an m-HfO2 (111) slab in vacuum (P21/c, 5 cation layers) (with 3 NH3 taken up on each face per 49 Å² cell) was studied in r2SCAN+rVV10 (remark: not checked against measurements), where its average metal–oxygen bond distance for surface O bonded to 4 cations equals 2.19 Å and its average Bader charge of 4-fold coordinated surface O equals -1.35 e.
a freestanding (101)-oriented tetragonal Hf0.5Zr0.5O2 (P42/nmc) thin film with a thickness of 5 cation layers (indexed on a 3.6 × 3.6 × 5.2 Å cell, Hf and Zr in alternate planes, with 4 HF taken up on each face per 45 Å² cell) was studied in r2SCAN+rVV10 (remark: not checked against measurements; it may have no barrier to the lower form; sensitive to the arrangement of H; only metastable), where its average M–O_4c bond length at the lower-vacuum-level surface equals 2.23 Å, its average Bader charge Q_B of oxygen with 4 neighbouring cations at the face where the vacuum level is lower equals -1.33 e, its mean bond distance of H2O attached to 1 cation on the side with the lower vacuum level equals 2.38 Å and its average H2O Bader charge on the termination with the lower vacuum level (species bound to 1 cation) equals 0.04 e.
Within r2SCAN+rVV10, a polar o-phase (Pca21) ZrO2 (100) film with 6 layers of metal ions and vacuum on both sides (polar axis c, with 1 HCl taken up on each face per 26 Å² cell) (remark: not checked against measurements) is found to have an average metal–oxygen bond distance for surface O bonded to 4 cations of 2.19 Å, an average Bader charge of 4-fold coordinated surface O of -1.34 e, a ⟨d_M–OH⟩ for surface μ_2-OH of 2.14 Å and a mean Bader charge q_B of surface OH species shared by 2 metal centres of -0.69 e.